SnPdSe4, neutral selenium vacancy (next to 2 Pd and 1 Sn) in a sheet, 36-atom cell, from the pure elements; DFT-r2SCAN; formation energy 1.2 eV
Cu7BiO12 (space group Im-3), neutral C interstitial, 40-atom cell, from the pure elements; DFT-PBEsol; formation energy -0.8 eV
Ga3Cu11 (space group Pm), neutral gallium vacancy (site 2 of 2), 28-atom cell, Ga-rich; SevenNet-l3i5 (machine-learned potential); formation energy 1.6 eV
CuBaO2 (space group P3121), neutral copper vacancy, 36-atom cell, from the pure elements; r2SCAN+D3(BJ)-ATM (remark: doubtful: it includes the strain energy of another functional's geometry); formation energy 1.6 eV
AlGa2N2P (space group Imm2), neutral aluminum-on-phosphorus antisite, 30-atom cell, from the pure elements; PET-OMat-S (machine-learned potential); formation energy 2.9 eV
Al2In5N2P5 (space group Imm2), neutral indium-on-aluminum antisite (next to 4 P), 28-atom cell, from the pure elements; N12 (remark: doubtful: it includes the strain energy of another functional's geometry); formation energy 0.6 eV
YBr3, neutral bromine-on-yttrium antisite in a sheet, 32-atom cell, Br-rich; DFT-PBEsol; formation energy 1.5 eV
ZnBaS2O8 (space group P-3), neutral oxygen vacancy (4-fold site), 36-atom cell, from the pure elements; vdW-DF-C09; formation energy 3.1 eV
Mo2ZrSe4Te2, neutral molybdenum vacancy (next to 3 Se and 3 Te) in a sheet, 27-atom cell, from the pure elements; DFT (LDA) (remark: doubtful: it includes the strain energy of another functional's geometry); formation energy 3.1 eV
Sc2IrCu (space group Fm-3m), neutral Sc vacancy, 32-atom cell, from the pure elements; DFT-PBEsol; formation energy 3.2 eV
Y3CaSi8 (space group P-4m2), neutral silicon vacancy (site 2 of 4), 48-atom cell, from the pure elements; PET-MAD-S 1.6 (machine-learned potential); formation energy -0.3 eV
NpLi4O5 (space group I4/m), neutral hydrogen interstitial defect, 30-atom cell, from the pure elements; DFT-PBEsol; formation energy 0.4 eV
Ga2ScYN4 (space group P2/m), neutral scandium vacancy, 32-atom cell, from the pure elements; r2SCAN+D3(BJ); formation energy 9.3 eV
Al2CrTa3C2 (space group P3m1), neutral aluminum-on-tantalum antisite (site 3 of 3), 32-atom cell, from the pure elements; DFT-r2SCAN; formation energy 1.6 eV
Al6InYN8 (space group Pm), neutral nitrogen vacancy (site 7 of 8), 32-atom cell, from the pure elements; DFT-PBEsol; formation energy 5.0 eV
Ga4CoRuSc3 (space group P3), neutral scandium vacancy, 27-atom cell, from the pure elements; DFT-HSE06 (remark: doubtful: it includes the strain energy of another functional's geometry); formation energy 3.6 eV